Task: estimate the r²SCAN result for Nb8Pd (space group I4/mmm).
Answer: lowest Γ-point phonon frequency excluding acoustic modes (imaginary reported as negative) 120.1 cm⁻¹